Simulation summary

compound  space group  system  theory  remark  result
Ni$_{2}$MgO$_{4}$  Cccm  -  r2SCAN+U  -  mass per unit volume 4.91 g/cc; decomposition energy ΔE$_{d}$ (compound minus competing phases) 4 meV/atom
BiCs$_{3}$O  Cm  -  r2SCAN+rVV10  -  atomic volume 40 Å³/atom
Co$_{9}$Y$_{2}$Si  Immm  -  r²SCAN  -  mass per unit volume 7.38 g/cc; decomposition energy ΔE$_{d}$ (compound minus competing phases) 49 meV/atom; atomisation energy per atom 4.80 eV per atom; DOS at the Fermi level 0.97 per eV per atom
Sn$_{3}$As$_{2}$O  Cm  -  r²SCAN  -  E$_{f}$ -0.3 eV per atom
Hf$_{2}$YRbO$_{6}$  P2$_{1}$/c  -  r²SCAN  -  mass per unit volume 7.30 g/cc; decomposition energy ΔE$_{d}$ (compound minus competing phases) 19 meV/atom; atomisation energy per atom 6.96 eV per atom
CoNi2  R-3m  (10-14) surface  r²SCAN  -  specific surface energy 2.3 J m⁻²
V$_{8}$Ag$_{7}$O$_{24}$  Pm  -  r²SCAN  the magnetic order is undecided  magnetic moment per atom 0.0 Bohr magnetons per atom
LiB$_{26}$N$_{26}$  P$\bar{3}$  -  r2SCAN+D4  the magnetic order is undecided  magnetic moment per atom 0.0 Bohr magnetons per atom
Ir$_{2}$CuKS$_{4}$  P$\bar{3}$m1  -  r²SCAN  -  bulk modulus B 93 GPa
Mo$_{2}$NiO$_{7}$  P$\bar{1}$  -  r2SCAN+U+rVV10  -  mass per unit volume 5.01 g/cc; decomposition energy ΔE$_{d}$ (compound minus competing phases) 48 meV/atom
V$_{4}$Ti$_{19}$O$_{48}$  C2/m  -  r2SCAN+U  -  bulk modulus B 199 GPa
Ni3CoTe8  Pmma  -  r²SCAN  -  bulk modulus B 40 GPa